- bare (110)-oriented InP substrate, etch step *In + *PH2 + HF(g) → *In-F + PH3(g) (HF turning PH2 into PH3; once the site has reacted with 2 HF), supercell cross-section 1.47 nm²: r²SCAN+rVV10 new In-F bond length in the product 1.98 Å